formula & symmetry & functional & ΔE$_f$ [eV per atom] \\
\hline
tetragonal ScV$_2$O$_4$ & I4$_1$/amd & r2SCAN+U & -2.90 \\
spinel ZnIn2O4 & Fd-3m & HSE06 & -1.58 \\
tetragonal NdTiGe & P4/nmm & PBEsol & -0.66 \\
cubic Na$_3$SbTe$_3$ & P2$_1$3 & r2SCAN & -0.79 \\